When Cl6 N3 Nb4 Ti2 (C2/m, No. 12) is calculated with r2SCAN+D4, the cell volume per atom is 16.6 Å^3/atom.
We ran DFT-r2SCAN on a H interstitial defect in Be1 Li4 O8 Pr2 Si1 (P-42m, No. 111) (remark: 4f moments left out) and found that its binding energy Eb of one inserted H atom is -2.40 eV, its ΔV_rel(H_i) is 9.6 Å³ and its change in total magnetic moment of the cell on adding one H atom is 1 Bohr magnetons.
We ran DFT-HSE06 on Ga1 In1 O3 (Pnma, No. 62) and found that its theoretical minimum direct energy gap is 3.45 eV and its theoretical Eg (with SOC) is 3.45 eV. In the lab, Ga1 In1 O3 (β-Ga2O3 type, C2/m) shows a band gap of 3.3 eV (approximate).
We ran DFT-HSE06 on F1 In1 Se1 (C2/m, No. 12) and found that its theoretical band gap Eg is 1.86 eV.
We ran r2SCAN+rVV10 on a (010)-oriented Ge1 Hg10 S8 Se4 Tc1 surface (P1, No. 1) (remark: perhaps lowered by a distortion) and found that its surface energy is 0.33 J/m2.
We ran band alignment in G0W0 (on r2SCAN's bands) on the (100) surface of Li2Ca(CO3)2·2H2O (P21/c) and found that its ionization energy (G0W0) is 8.27 eV and its electron affinity from one-shot GW is -0.57 eV.
We ran DFT-r2SCAN on Al1 Ge1 Nd1 O6 Sr1 (I-4, No. 82) (remark: 4f moments left out) and found that its net magnetization is 0.00 μ_B/atom.
We ran DFT-PBEsol on Ca1 N4 Y4 (P2/m, No. 10) (remark: the magnetic order is undecided) and found that its maximum local moment m_max is 0.05 Bohr magnetons, its magnetization is 0.04 T and its abs(P(EF)) is 47 %.
We ran r2SCAN+rVV10 on a (130)-oriented B1 I1 S1 surface (Pca2_1, No. 29) and found that its surface energy is 0.19 J/m2.
We ran DFT-r2SCAN on Mn5 Si16 V3 (Fmmm, No. 69) and found that its energy by which FM order is favored over the best competing order is 9 meV per magnetic atom.
When Ba2 Cs2 O4 Sr1 (R3m, No. 160) is calculated with r2SCAN+rVV10, the bulk modulus K is 35 GPa.
We ran an estimate of Ce³⁺'s light (r2SCAN+U ΔSCF and a learned potential's force constants) on LaAlI6 (P-1) and found that its estimated ΔE_Stokes(Ce³⁺) is 0.12 eV and its estimated FWHM of each of the two Ce³⁺ emission bands at 300 K is 133 meV.
When a (331)-oriented V1 W1 surface (Fd-3m, No. 227) is calculated with DFT-r2SCAN, the E_vac − EF is 4.47 eV.
When a neutral vacancy on the Ge sublattice in Be2 Ge1 Te4 (I-4, No. 82) (Ge-rich) is calculated with r2SCAN+rVV10, the energy of formation is 2.52 eV.
When calcite-type gallium borate (start: r²SCAN) is calculated with GW (G0W0 from r2SCAN), the theoretical band gap Eg is 7.27 eV.
We ran DFT-r2SCAN on Co6 Fe4 Mn1 Si1 (Immm, No. 71) and found that its bulk modulus K is 209 GPa.
We ran DFT-r2SCAN on a (10-12)-oriented Cu1 S2 Sc1 surface (P3m1, No. 156) and found that its surface energy is 0.55 J/m2.
We ran r2SCAN+U on Ca5V3O13 (P63/m) and found that its net magnetization is 0.00 μ_B/atom.
When InNbW3Se8 (P63/mmc) is calculated with DFT-r2SCAN, the cell volume per atom is 25.2 Å^3/atom.
We ran r2SCAN+U on CaTiO3 (R-3) and found that its ΔHf is -3.41 eV per atom. Experiment gives CaTiO3 (Pnma) a formation enthalpy of -1658.5 kJ/mol (298 K).
When the (10-11) surface of ScTaGe (P-62m) is calculated with DFT-r2SCAN (remark: perhaps lowered by a distortion), the surface energy is 1.91 J/m2.
When Al3 Ir1 Ta2 (Pm, No. 6) is calculated with DFT-r2SCAN, the spin polarization of the current (negative for minority spin) is 0.00 %, the smallest principal value of the plasma frequency tensor is 1.31 eV, the maximum plasma frequency over all directions is 1.62 eV, the resistivity × mean free path (ρλ) is 39.7 10⁻¹⁶ Ω m², the best-axis resistivity scaling figure of merit ρ0 × λ is 33.5 10⁻¹⁶ Ω m² and the resistivity–mean free path product along the least favorable axis is 49.2 10⁻¹⁶ Ω m².
We ran r2SCAN+rVV10 on a (010)-oriented C4 Hf8 N3 surface (C2/m, No. 12) and found that its surface energy is 2.15 J/m2.
When the (10-14) surface of LiInS2 (R-3m) is calculated with r2SCAN+rVV10, the surface energy is 0.51 J/m2.
We ran DFT-r2SCAN on F2 Hf2 O6 W1 (Cmm2, No. 35) and found that its cell volume per atom is 13.0 Å^3/atom.
We ran r2SCAN+rVV10 on a (01-13)-oriented Ca5 Sn1 Te6 surface (P-3m1, No. 164) and found that its surface energy is 0.47 J/m2.
When Ba3 Cu1 K1 Te4 (R3m, No. 160) is calculated with r2SCANh, the theoretical minimum direct energy gap is 1.76 eV, the theoretical Eg (with SOC) is 1.57 eV, the theoretical density is 4.80 g/cm^3 and the formation energy ΔEcp relative to the most competing phases is 52 meV/atom.
When a H interstitial defect in NiAs-type magnesium telluride is calculated with the study of a defect (r2SCAN, against HSE06's band edges, with one trapped carrier's self-interaction removed), the defect formation energy at mid-gap under the most favorable growth conditions is 1.90 eV.
When As3 Sc4 Se1 (P-3m1, No. 164) is calculated with DFT-r2SCAN, the cell volume per atom is 20.8 Å^3/atom.
When a (11-20)-oriented scandium oxide surface (R-3c, No. 167) is calculated with DFT-r2SCAN, the surface energy is 1.67 J/m2.
When B2 S1 W5 (I4/mcm, No. 140) is calculated with DFT-r2SCAN, the theoretical density is 16.22 g/cm^3, the formation energy ΔEcp relative to the most competing phases is 418 meV/atom, the energy of cohesion is 6.85 eV per atom and the Fermi-level density of states is 0.58 per eV per atom.
We ran DFT-HSE06 on RbKTa2Te2O12 (Imm2) and found that its cell volume per atom is 15.0 Å^3/atom.